Q: What does r2SCAN+rVV10 give for V_Te–N_Te vacancy–substitution complex, coplanar, in isolated monolayer 2H-MoTe₂ (remark: not checked against measurements)?
A: The pairing energy (energy released on pairing) for neutral defects is 0.13 eV.

Q: What does rev-vdW-DF2 give for vanadium on Hf's site beside a vacancy of S in free-standing monolayer 1T-HfS2 (remark: not checked against measurements)?
A: The pairing energy (energy released on pairing) for neutral defects is 1.32 eV.

Task: estimate the HSE06 result for Cr_Mo with an adjacent S vacancy in freestanding single-layer 2H-MoS₂ (remark: not checked against measurements).
Answer: pairing energy (energy released on pairing) for neutral defects 0.56 eV

Q: What does r2SCAN+rVV10 give for double vacancy of adjoining Mo and Se sites in an unsupported 2H-phase MoSe₂ monolayer (remark: not checked against measurements)?
A: The pairing energy (energy released on pairing) for neutral defects is 1.99 eV.

Task: estimate the r²SCAN result for an Al vacancy (V_Al) in Al₃Li in Pm-3m, No. 221 (remark: not checked against measurements; its lowest form is Li vacancy plus Li on Al's site).
Answer: pairing energy (energy released on pairing) for Li vacancy and Li on Al's site -0.01 eV

Q: What does r2SCAN+rVV10 give for N at the Se position paired with a vacancy of Se across the layer in a free-standing 2H-WSe₂ monolayer (remark: not checked against measurements)?
A: The pairing energy (energy released on pairing) for neutral defects is 0.67 eV.

Q: What does RPBE give for Al on Sc's site paired with one Sc vacancy in Al2Sc in Fd-3m (remark: not checked against measurements)?
A: The pairing energy (energy released on pairing) for Sc vacancy and Al on Sc's site is -0.06 eV.

Task: estimate the PBEsol result for Si on Ti's site paired with one Ti vacancy in pentatitanium trisilicide in P6₃/mcm, No. 193 (remark: not checked against measurements).
Answer: pairing energy (energy released on pairing) for Ti vacancy and Si on Ti's site 0.12 eV

Task: estimate the r²SCAN result for an Al vacancy (V_Al) in Cu₂Al₃ in P-3m1, No. 164 (remark: not checked against measurements; its lowest form is Cu vacancy plus Cu on Al's site).
Answer: pairing energy (energy released on pairing) for Cu vacancy and Cu on Al's site 0.12 eV

Task: estimate the r²SCAN result for Ti on Si's site paired with one Si vacancy in titanium monosilicide in Pnma, No. 62 (remark: not checked against measurements; uses lower magnetic states in which it wasn't relaxed).
Answer: pairing energy (energy released on pairing) for Si vacancy and Ti on Si's site 0.87 eV

Task: estimate the r2SCAN+rVV10 result for P on S's site beside a vacancy of S across the layer in free-standing monolayer 2H-WS2 (remark: not checked against measurements).
Answer: pairing energy (energy released on pairing) for neutral defects 0.12 eV

Q: What does r²SCAN give for Pt on Si's site paired with one Si vacancy in diplatinum silicide in I4/mmm, No. 139 (remark: not checked against measurements)?
A: The pairing energy (energy released on pairing) for Si vacancy and Pt on Si's site is -0.15 eV.

Q: What does RPBE give for Lu on Al's site paired with one Al vacancy in Al₂Lu in Fd-3m, No. 227 (remark: not checked against measurements)?
A: The pairing energy (energy released on pairing) for Al vacancy and Lu on Al's site is 0.30 eV.

Task: estimate the r²SCAN result for Pt-Al divacancy in PtAl in P2₁3, No. 198 (remark: not checked against measurements).
Answer: pairing energy (energy released on pairing) for Al vacancy and Pt vacancy 0.31 eV

Task: estimate the r²SCAN result for Ir on Si's site paired with one Si vacancy in IrSi in Pnma (remark: not checked against measurements; the perfect crystal would probably distort at 0 K; the crystal distorts easily, so it may depend on the cell; may not be converged with the cell's size).
Answer: pairing energy (energy released on pairing) for Si vacancy and Ir on Si's site 0.55 eV

Task: estimate the r²SCAN result for Al on La's site paired with one La vacancy in Al2La in Fd-3m (remark: not checked against measurements).
Answer: pairing energy (energy released on pairing) for La vacancy and Al on La's site 0.00 eV

Task: estimate the PBEsol result for Al on Cu's site paired with one Cu vacancy in Cu₃Al in Pmmn, No. 59 (with b the longer of the a and b axes) (remark: not checked against measurements).
Answer: pairing energy (energy released on pairing) for Cu vacancy and Al on Cu's site 0.05 eV

Task: estimate the r2SCAN+rVV10 result for a vacancy of As beside a vacancy of As in free-standing monolayer arsenene (buckled honeycomb) (remark: depends on the cell's size; not checked against measurements).
Answer: pairing energy (energy released on pairing) for neutral defects 1.67 eV

Q: What does RPBE give for Ir on Al's site paired with one Al vacancy in Al₃Ir in P6₃/mmc, No. 194 (remark: not checked against measurements; a lower form of the defect may exist; the crystal distorts easily, so it may depend on the cell; may not be converged with the cell's size)?
A: The pairing energy (energy released on pairing) for Al vacancy and Ir on Al's site is -0.39 eV.

Q: What does r2SCAN+rVV10 give for a vacancy of Se beside a vacancy of Se across the layer in free-standing monolayer 1T-HfSe2 (remark: depends on the cell's size; not checked against measurements)?
A: The pairing energy (energy released on pairing) for neutral defects is -0.49 eV.

Q: What does r²SCAN give for Mo on Al's site paired with one Al vacancy in Al₅Mo in R-3c, No. 167 (remark: not checked against measurements)?
A: The pairing energy (energy released on pairing) for Al vacancy and Mo on Al's site is 0.04 eV.

Q: What does rev-vdW-DF2 give for adjacent Se vacancies on opposite sides of the layer in free-standing monolayer 1T-SnSe₂ (remark: depends on the cell's size; not checked against measurements)?
A: The pairing energy (energy released on pairing) for neutral defects is 0.73 eV.

Q: What does PBEsol give for Al on Ni's site paired with one Ni vacancy in nickel monoaluminide in Pm-3m, No. 221 (remark: not checked against measurements)?
A: The pairing energy (energy released on pairing) for Ni vacancy and Al on Ni's site is 0.07 eV.

Q: What does RPBE give for Al on Ni's site paired with one Ni vacancy in Al3Ni in Pnma (remark: not checked against measurements)?
A: The pairing energy (energy released on pairing) for Ni vacancy and Al on Ni's site is 0.08 eV.